First-principles data

Crystal, Space group, System, Functional, Result
V2MoCr, "Fm-3m, cubic", uniaxial strain ε = +0.75% along [110], HISS, lowest optical phonon at the zone centre (negative if imaginary) 237.9 cm⁻¹
cadmium gallium oxide spinel, -, -, r2SCAN+D3(BJ), lowest optical phonon at the zone centre (negative if imaginary) 133.8 cm⁻¹; mean electronic relative permittivity 4.087; long-wavelength refractive index (mean over directions) 2.022; birefringence (extraordinary less ordinary index) 0.000
Mg4SSe2Te, "P-4m2, tetragonal", -, DFT (r2SCAN), lowest optical phonon at the zone centre (negative if imaginary) 54.32 cm⁻¹; mean lattice thermal conductivity at 300 K 10.70 W/(m K); lattice thermal conductivity across the c axis at 300 K 12.54 W/(m K); lattice thermal conductivity along the c axis at 300 K 7.020 W/(m K); mean lattice thermal conductivity at 300 K with a single isotope of each element 11.32 W/(m K)
Rb2Li2ZnCdSe4, C222, -, r2SCAN+D3(BJ)-ATM, lowest optical phonon at the zone centre (negative if imaginary) 56.99 cm⁻¹; mean electronic relative permittivity 4.657; long-wavelength refractive index (mean over directions) 2.158